First-principles data

Within SCAN, TiGeO4 (R-3m) (constrained to the SnGeO4 lattice) is found to have a me* of 1.98 m₀.

Within GGA-PBE, SiO2 (silica) (Fddd) (+0.5% [100] uniaxial strain) is found to have a me* of 0.56 m₀. Measurements on SiO2 (amorphous) find an electron mass of 0.5 m_e (film, tunnelling effective mass, thermally grown thin oxide, Fowler-Nordheim tunnelling).

LiInSe2 (I4/mcm) was studied in r²SCAN, where its me* equals 0.23 m₀.

Within GGA-PBEsol, SnGeSi4N8 (Pm) (biaxially strained by -3% in the (001) plane) is found to have a me* of 0.49 m₀.

Within GGA-PBEsol, K3Rb2Cl5 (C2/m) (biaxially strained by +1% in the (001) plane) is found to have a me* of 0.38 m₀.

CuC5N3H4S (P21) was studied in PBE+D3(BJ), where its me* equals 6.08 m₀.

Within GGA-PBE, GaCa2SbO6 (P4/mmm) is found to have a me* of 0.22 m₀.

Ge6SSe2Te3 (C2) was studied in PW91 (remark: doubtful: the gap is so narrow that the bands may be inverted), where its me* equals 0.16 m₀.